Computed values

compound & symmetry & case & theory & remark & work function [eV] \\
\hline
(001) Ni$_{2}$Mo surface & I4/mmm & 21.5 Å film & DFT (LDA) & - & 4.57 \\
NpTe & Fm-3m & (110) surface, 8.6 Å film & DFT-HSE06 & - & 3.14 \\
(110) PtTa surface & P4/nmm & 11.8 Å film & DFT-HSE06 & - & 4.81 \\
Fe7Ir & I4/mmm & (100) surface, 8.0 Å film & DFT-PBEsol & - & 4.98 \\
(010) Sn$_{4}$Au$_{2}$PdCo surface & C2/m & 8.3 Å film & DFT-HSE06 & - & 4.51 \\
Y2Zn2Al & - & (100) film, about 10 Å thick (on the ordered crystal's own axes), with La for the outermost Y & DFT-r2SCAN & - & 2.56 \\
(001) Al$_{3}$Y$_{2}$Si$_{2}$ surface & C2/m & 12.9 Å film & DFT (LDA) & - & 3.63 \\
(110) Y$_{3}$Te$_{2}$Se surface & I4/mmm & 11.8 Å film & DFT-HSE06 & - & 2.98 \\
BaAsF & Cmcm & (001) surface, 10.8 Å film & vdW-DF & doubtful & 2.45 \\
(010) InTi$_{5}$ surface & Amm2 & 4.4 Å film & DFT (LDA) & - & 3.52 \\
(101) CuAuPd$_{4}$ surface & P4/mmm & 10.7 Å film & MGGAC & - & 4.82 \\
InAgAu & - & film, in (001) orientation,, about 9 Å thick & mBEEF & - & 4.65 \\
(001) CuAgO$_{2}$ surface & P2$_{1}$/c & 9.6 Å film & HISS+SOC & - & 5.94 \\
AlCa$_{2}$Sr & - & film, in (110) orientation,, about 8 Å thick (on the ordered crystal's own axes), with La for the outermost Ca & rMS-RPBEl & - & 2.74 \\
(11$\bar{2}$0) Ti$_{2}$CSb surface & P6$_{3}$/mmc & 8.0 Å film & SOGGA & - & 4.11 \\
(110) AlRh$_{8}$ surface & I4/mmm & 22.7 Å film & DFT-PBEsol & - & 5.10 \\